First-principles data

According to r²SCAN+rVV10, a short-circuited Pt(001)/PbTiO3(001)/Pt(001) capacitor with a tetragonal P4mm film (17 cation planes thick, ending in TiO2, at -1% biaxial strain, fcc Pt strained to fit the film, abrupt single-domain model, planes counted from the interface that the polarization points away from) (remark: not checked against measurements) has an out-of-plane polar cation-anion offset in cation plane 1 of 0.35 Å, an out-of-plane polar cation-anion offset in cation plane 2 of 0.54 Å, an out-of-plane polar cation-anion offset in cation plane 3 of 0.40 Å, an out-of-plane polar cation-anion offset in cation plane 4 of 0.55 Å, an out-of-plane polar cation-anion offset in cation plane 5 of 0.40 Å and an out-of-plane polar cation-anion offset in cation plane 6 of 0.55 Å.